| formula | system | functional | remark | log10 k_des (s⁻¹) at 200 °C | log10 k_des (s⁻¹) at 300 °C | log10 k_des (s⁻¹) at 400 °C |
|---|---|---|---|---|---|---|
| BH3 adsorbed on Rh(100) | - | detailed balance with unit sticking on r2SCAN+rVV10//rev-vdW-DF2 | the same calculation in rev-vdW-DF2 missed its lab check on binding energies | -19.4 | -13.2 | -8.9 |
| surface-bound CH3CH(CH3)NCHCHNC(CH2)CH3 on aluminum-terminated NiAl(100) | - | detailed balance with unit sticking on optB88-vdW//rev-vdW-DF2 | the same calculation in rev-vdW-DF2 missed its lab check on binding energies | -33.5 | -23.9 | -17.3 |
| CH3CH2CH3 adsorbed on the Si/Ti-terminated Ti5Si3(0001) surface | - | detailed balance with unit sticking on rev-vdW-DF2 | this method missed its lab check on binding energies; the program warned about an electronic state | 11.6 | 12.4 | 12.9 |
| SiI3N(CH3)2 on the Si/Ti-terminated C54 TiSi2(131) surface (a < b < c setting) | - | detailed balance with unit sticking on optB88-vdW//rev-vdW-DF2 | the same calculation in rev-vdW-DF2 missed its lab check on binding energies; an adsorbed state has a lower form, perhaps behind a barrier; some starts fell apart, so it may be short-lived | -2.2 | 1.3 | 3.7 |
| atomic Br adsorbed on Al-terminated D023-ZrAl3(110) | - | detailed balance with unit sticking on r2SCAN+rVV10//rev-vdW-DF2 | the same calculation in rev-vdW-DF2 missed its lab check on binding energies | -25.1 | -18.3 | -13.5 |
| C2H4 adsorbed on Si-terminated HfSi(210) (axes b < c < a) | - | detailed balance with unit sticking on optB88-vdW//rev-vdW-DF2 | the same calculation in rev-vdW-DF2 missed its lab check on binding energies | 7.0 | 8.4 | 9.3 |
| Al(CH3CH(CH2)CH3)2(hfac) adsorbed on Al/Cu-terminated η2-CuAl(001) (axes b < c < a) | hfac: hexafluoroacetylacetonate | detailed balance with unit sticking on optB88-vdW//rev-vdW-DF2 | the same calculation in rev-vdW-DF2 missed its lab check on binding energies | -15.3 | -9.1 | -4.7 |
| AlH2Cl on Al/Cu-terminated θ-CuAl2(101) | - | detailed balance with unit sticking on r2SCAN+rVV10//rev-vdW-DF2 | the same calculation in rev-vdW-DF2 missed its lab check on binding energies | -0.9 | 2.1 | 4.2 |